| crystal | symmetry | case | functional | work function [eV] |
|---|---|---|---|---|
| NdAuSn | P63/mmc | (21-30) surface, ending in Au (out of AuSn) over Sn (out of AuSn) and 2 Nd | r2SCAN | 4.04 |
| (10-10)-oriented ErHg3 surface | P63/mmc | terminated by 2 Hg over ErHg | r2SCAN | 4.11 |
| BaBi3 | Pm-3m | (100) surface, ending in half a plane of Bi over BaBi | r2SCAN+rVV10 | 4.09 |
| BiIn2S4 | Imma | (011) surface, ending in Bi over In | r2SCAN+rVV10 | 3.00 |
| Sr3CaFe4O12 | Amm2 | (011) surface, ending in half a plane of O over O | r2SCAN | 5.68 |
| Hf2AlSi2 | Immm | (011) surface, ending in Al over HfSi | r2SCAN | 4.43 |
| (10-11)-oriented CdSnAsP surface | R3m | terminated by half a plane of Cd over As | r2SCAN+rVV10 | 4.79 |
| (10-10)-oriented Mg3In surface | P63/mmc | terminated by 2 Mg over MgIn | r2SCAN | 3.72 |
| (10-10)-oriented GdAgGe surface | P-62m | terminated by Ag over Ge | r2SCAN | 4.12 |
| (100)-oriented CsCl-type LaCd surface | Pm-3m | terminated by half a plane of Cd over La | r2SCAN | 3.63 |
| (11-1)-oriented Ag2GeTe3 surface | Cc | terminated by half a plane of Ag over Ag and Te | r2SCAN+rVV10 | 5.40 |
| MgNi2O3(O2) | Cmcm | (021) facet, terminated by half a plane of Ni over half a plane of Mg, half a plane of O, half a plane of O, half a plane of O, half a plane of O, half a plane of Mg, half a plane of Ni and O | r2SCAN | 4.98 |
| (110)-oriented Cu8O7 surface | Cm | terminated by O over 2 Cu, O, O, 2 Cu, O, O, 2 Cu and O | r2SCAN | 6.01 |
| Hf2Co2Ir2GaAl | P-4m2 | (001) surface, ending in CoIr over HfAl | r2SCAN | 4.39 |
| Ca5Ag2Ga | I4/mcm | (110) surface, ending in Ag over 2 Ca | r2SCAN | 3.07 |
| niobium gallium carbide (Nb2GaC) | R3m | (0001) facet, terminated by Nb over C | r2SCAN | 4.77 |
| (10-11)-oriented SmAu3Al7 surface | R-3c | terminated by Al over AuAl and Al | r2SCAN | 4.28 |
| (100)-oriented Pd8Al21 surface | I41/a | terminated by PdAl3 over 2 Al | r2SCAN | 4.35 |
| (100)-oriented Zr2PdSb3 surface | P-4m2 | terminated by half a plane of ZrSb2 over ZrPdSb | r2SCAN | 4.43 |
| (110)-oriented antiperovskite copper palladium nitride surface | - | terminated by PdCuN over 2 Cu | r2SCAN | 5.12 |
| (103)-oriented Ho2SbO2 surface | I4/mmm | terminated by O over Ho2Sb | r2SCAN | 3.82 |
| (11-21)-oriented HfRhGa surface | P-62m | terminated by 2 Rh over 2 Hf | r2SCAN | 4.21 |
| (100)-oriented half-Heusler titanium nickel stannide surface | F-43m | terminated by TiSn over Ni | r2SCAN | 4.10 |
| (100)-oriented MnCu7 surface | Fm-3m | terminated by 4 Cu over MnCu3 | r2SCAN | 4.49 |
| ZnSnSbAs | R3m | (01-12) surface, ending in Zn over Sn | r2SCAN+rVV10 | 4.84 |
| ThRhSn | P-62m | (0001) surface, ending in Th3Rh over Rh2Sn3 | r2SCAN | 3.32 |
| NbCoRuZn | F-43m | (111) surface, ending in Co over Nb | r2SCAN | 4.16 |
| (001)-oriented Y3Co2Ge3 surface | Cmcm | terminated by Y over Co | r2SCAN | 2.82 |
| (01-12)-oriented Nb2Zn3Al surface | R-3m | terminated by half a plane of Nb over 2 Zn | r2SCAN | 4.13 |
| (001)-oriented FeGa5 surface | I4/mcm | terminated by 2 Ga over Fe | r2SCAN | 4.41 |
| ZrNi4Ag | F-43m | (100) surface, ending in 2 Ni over Zr | r2SCAN | 4.63 |
| (10-10)-oriented HfAuGa surface | P-6m2 | terminated by Ga over Hf | r2SCAN | 4.83 |